When the (010) surface of Cu2O3 in Fdd2 (5.9 Å film) is calculated with HSE06, the mean NN distance is 1.765 Å, the vertical distance between the film's topmost and bottommost nuclei is 4.712 Å and the shortest interatomic contact is 1.740 Å.

We ran HSE12 on the Cd_In defect in GaInAgLa in No. 216 (25% Cd substitution) (remark: doubtful) and found that its total spin moment per cell is 1 μB.